When an O atom (neighbours Ga at 1.87 Å (which has 4 O), Ga at 1.88 Å (2 O), Zn at 1.93 Å (4 O); 2.73 Å from the defect) at an O vacancy holding one H (charge -1; as H on metal; the missing O was bonded to 2 Ga and 2 Zn; nearest metals Ga at 1.1 Å, Ga at 1.7 Å, Zn at 2.3 Å, Zn at 2.4 Å and Zn at 3.5 Å) in amorphous Ga-Zn oxide (Ga:Zn = 1:1) is calculated with HSE06 on r²SCAN geometries (remark: such values missed their lab check; a learned potential made the glass; metals trap two of the electrons), the ¹⁷O quadrupole coupling C_Q (eQV_zz/h) is 6.01 MHz and the quadrupolar asymmetry parameter η<sub>Q</sub> is 0.58.

We ran HSE06 on r²SCAN geometries on an O atom (neighbours Ga at 1.86 Å (which has 4 O), Ga at 1.90 Å (4 O), Ga at 1.94 Å (3 O); 2.88 Å from the defect) at an O vacancy with one H 2.2 Å away (charge -1; as H on metal; the missing O was bonded to 2 Ga and 1 Zn; the metals nearest to the vacant site are Ga at 1.6 Å, Ga at 1.7 Å, Zn at 2.4 Å, Ga at 3.0 Å and Ga at 3.1 Å) in amorphous Ga-Zn oxide (Ga:Zn = 5:1) (remark: such values missed their lab check; a learned potential made the glass; metals trap two of the electrons) and found that its ¹⁷O quadrupole coupling C_Q (eQV_zz/h) is 5.76 MHz and its quadrupolar asymmetry parameter η<sub>Q</sub> is 0.45.

When an O atom (bonded to 3 In and 1 Ga at 1.80 to 2.52 Å) in amorphous InGaZnO4 (cooled at 3 K/ps) (defect-free, quenched sample 6) is calculated with r²SCAN with semicore states (remark: such values missed their lab check; a learned potential made the glass; the sign means little, as η is near 1), the ¹⁷O quadrupole coupling C_Q (eQV_zz/h) is -2.30 MHz.

We ran r²SCAN on an O atom (bonded to 3 In; 3.19 Å from the defect) at interstitial H (charge -1; as a hydroxyl; nearest metals Ga at 2.4 Å, In at 2.8 Å, Zn at 2.9 Å, Zn at 3.0 Å and Ga at 3.6 Å) in amorphous indium gallium zinc oxide with an atomic ratio of In:Ga:Zn = 3:2:1 (remark: such values missed their lab check; a learned potential made the glass; it may ionize in a larger cell; metals trap two of the electrons, and in HSE06 such forms are almost never as stable as charge +1; includes a lasting rearrangement of the glass) and found that its ¹⁷O quadrupole coupling C_Q (eQV_zz/h) is 5.33 MHz and its quadrupolar asymmetry parameter η<sub>Q</sub> is 0.35.

When an O atom (bonded to 2 In and 1 Ga; 1.96 Å from the defect) at interstitial H (charge +1; as a hydroxyl; nearest metals Ga at 2.4 Å, Ga at 2.5 Å, In at 2.7 Å, Ga at 2.9 Å and Ga at 3.0 Å) in amorphous indium gallium zinc oxide with an atomic ratio of In:Ga:Zn = 2:3:1 is calculated with LAK on r²SCAN geometries (remark: such values missed their lab check; a learned potential made the glass), the ¹⁷O quadrupole coupling C_Q (eQV_zz/h) is 4.21 MHz.

When an O atom (bonded to 1 Ga and 3 Zn; 3.06 Å from the defect) at an O vacancy with one H 2.4 Å away (charge -1; as H on metal; the missing O was bonded to 1 Ga and 3 Zn; the metals nearest to the vacant site are Zn at 1.6 Å, Ga at 1.8 Å, Zn at 2.0 Å, Zn at 2.5 Å and Zn at 3.5 Å) in amorphous Ga-Zn oxide (Ga:Zn = 1:2) is calculated with LAK on r²SCAN geometries (remark: such values missed their lab check; a learned potential made the glass; metals trap two of the electrons, and in HSE06 such forms are almost never as stable as charge +1), the ¹⁷O quadrupole coupling C_Q (eQV_zz/h) is 3.05 MHz.

We ran r²SCAN with semicore states on an O atom (bonded to 1 Ga and 2 Zn at 1.82 to 1.93 Å) in amorphous Ga-Zn oxide (Ga:Zn = 2:1) (defect-free, quenched sample 7) (remark: such values missed their lab check; a learned potential made the glass) and found that its ¹⁷O quadrupole coupling C_Q (eQV_zz/h) is 3.15 MHz.

When an O atom (bonded to 1 In and 2 Ga at 1.87 to 2.16 Å) (the lower in coupling of 2 such) in a-InGaO (In:Ga = 1:5) (undefected host, quenched structure no. 7) is calculated with LAK on r²SCAN geometries (remark: such values missed their lab check; a learned potential made the glass), the ¹⁷O quadrupole coupling C_Q (eQV_zz/h) is -5.21 MHz.